## free-standing ZrO2 slab (parent phase: monoclinic P21/c, orientation: (100), cation layers: 6), with 3 H2O taken up on each face per 28 Å² cell
r2SCAN+rVV10 results
remark: not checked against measurements
ECoN in cation layer 1 from the surface (mean of both sides): 6.7
ECoN in cation layer 2 from the surface (mean of both sides): 6.8
ECoN in cation layer 3 from the surface (mean of both sides): 6.7

## free-standing (0001) film of 5 cation layers cut from layered hexagonal (P63/mmc) ZnO, indexed on a 3.4 × 3.4 × 4.4 Å cell, bare
r2SCAN+rVV10 results
remark: not checked against measurements
ECoN in cation layer 1 from the surface (mean of both sides): 3.75
ECoN in cation layer 2 from the surface (mean of both sides): 4.4
ECoN in cation layer 3 from the surface (mean of both sides): 4.5

## freestanding (110)-oriented tetragonal HfO2 (P42/nmc) thin film with a thickness of 2 cation layers, indexed on a 3.6 × 3.6 × 5.2 Å cell, in-plane lattice relaxed, with areas as cut, bare, held to its symmetry
r2SCAN+rVV10 results
remark: not checked against measurements; the film left that phase as it relaxed, and what it became depends on the search
ECoN in cation layer 1 from the surface (mean of both sides): 6.9

## a free-standing (100) film of 12 cation layers cut from monoclinic (P21/c) Hf0.5Zr0.5O2, Hf and Zr in alternate planes, bare
r2SCAN+rVV10 results
remark: not checked against measurements
ECoN in cation layer 1 from the surface (mean of both sides): 5.2
ECoN in cation layer 2 from the surface (mean of both sides): 6.7
ECoN in cation layer 3 from the surface (mean of both sides): 6.8
ECoN in cation layer 4 from the surface (mean of both sides): 6.8
ECoN in cation layer 5 from the surface (mean of both sides): 6.8
ECoN in cation layer 6 from the surface (mean of both sides): 6.8

## unsupported (001) thin film of brookite-phase TiO2 with 6 cation layers, indexed on a 9.2 × 5.4 × 5.1 Å cell, with 2 HF taken up on each face per 50 Å² cell
r2SCAN+rVV10 results
remark: not checked against measurements
ECoN in cation layer 1 from the surface (mean of both sides): 4.8
ECoN in cation layer 2 from the surface (mean of both sides): 5.7
ECoN in cation layer 3 from the surface (mean of both sides): 5.7

## free-standing β-Ga2O3 (-201) slab (C2/m phase) with 6 cation layers, indexed on a 12.2 × 3.0 × 5.8 Å cell, 2×1 cell, with 2 NH3 taken up on each face per 45 Å² cell
r2SCAN+rVV10 results
remark: not checked against measurements
ECoN in cation layer 1 from the surface (mean of both sides): 4.8
ECoN in cation layer 2 from the surface (mean of both sides): 4.9
ECoN in cation layer 3 from the surface (mean of both sides): 4.9